DFT results

RPBE predicts that KScHf2O6 in Amm2 (remark: doubtful) has a CBM effective mass of 2.30 m_0. optB88-vdW predicts that S2SeSn4Te in Pm, monoclinic has a CBM effective mass of 0.34 m_0. r2SCAN meta-GGA predicts that ordered Hf0.25Zr0.75O2 in P-4m2, tetragonal (ε = +2.4% along [110], all other strain components zero) has a CBM effective mass of 0.87 m_0. r2SCAN meta-GGA gives Ca8CdMgSe10 in P3m1, trigonal a CBM effective mass of 0.46 m_0.